Calculated properties

Task: estimate the LDA result for Al₃Au₂Hf₃Ir in P6̄2m (at 12 GPa).
Answer: volume 16.1 Å³/atom

Q: What does r²SCAN+rVV10 give for Sn2SeTe in Cm?
A: The volume is 30.0 Å³/atom.

Task: estimate the LDA result for MoPdTaTi in P4mm.
Answer: volume 15.4 Å³/atom

Task: estimate the GFN1-xTB (tight binding) result for CGe₃Sn₈ in P3m1 (+3% biaxial strain in the (0001) plane) (remark: doubtful: it relaxed to a cell whose proportions differ from the given one's by over 8%).
Answer: volume 27.8 Å³/atom